Calculated properties

Crystal, Symmetry, System, Method, Remark, Result
Co3PtN, "Pm-3m, No. 221", -, HSE06, -, formation energy -0.14 eV/atom
LiLuNiSn, "F-43m, No. 216", -, HSE06, -, lattice constant a 6.438 Å; density 8.944 g/cm³; mean distance to the nearest neighbour 2.788 Å
PbS2, "I4/mcm, No. 140", -, PET-OMAD-S (machine-learned potential), -, formation energy -0.34 eV/atom
Hg2Zn4S5Se, "R3m, No. 160", ε_biax = +2% in the (0001) plane, PET-OMat-S (machine-learned potential), -, lowest optical phonon at the zone centre (negative if imaginary) 22.93 cm⁻¹
BaMg3SnN4, Cm, -, r2SCAN, -, lowest optical phonon at the zone centre (negative if imaginary) 70.64 cm⁻¹; mean electronic relative permittivity 5.902; long-wavelength refractive index (mean over directions) 2.429
In4GaAs2Bi3, R3m, -, PBEsol, -, lowest optical phonon at the zone centre (negative if imaginary) 18.69 cm⁻¹
HgBe3S3Se, "R3m, No. 160", "[11-20] axis strained by +2%, remaining dimensions unchanged", r2SCAN, -, "energy relative to the unstrained cell 2.734 meV/atom; uniaxial stress, positive in tension 2.429 GPa"
MnFe2Co3, P4/mmm, +2.4% biaxial strain in the (110) plane, r2SCAN, -, volume 11.9 Å³/atom
Li2KInCl6, R-3, -, r2SCAN, doubtful, hole mass (harmonic mean over directions) 1.714 m_e
Na2SnGeCl6, "R3, No. 146", -, PBEsol, -, volume 27.6 Å³/atom
ordered W0.5Mo2.5Al, "P-4m2, No. 115", -, PBEsol, -, bulk modulus 244 GPa
Rb2LiIrI6, "P-3m1, No. 164", under 4 GPa pressure, r2SCAN, -, volume 31.9 Å³/atom
Fe2Al3, "P-3m1, No. 164", lattice parameters set to Fe2Ga3 values, PBEsol+SOC, -, "density of states within about 0.2 eV of the Fermi level 0.749 states/eV per atom; largest spin moment on one atom 1.845 μB; largest orbital moment on one atom, in size 0.074 μB"
CaIn2SnO6, R3, -, PBEsol, -, electron effective mass 0.24 m_e
RhScAl2S6, "R-3, No. 148", -, r2SCAN+D3(BJ), -, static dielectric constant 17.3
SiS2F5, "C2/m, No. 12", -, LDA, doubtful: it relaxed to a cell whose proportions differ from the given one's by over 8%, volume 13.4 Å³/atom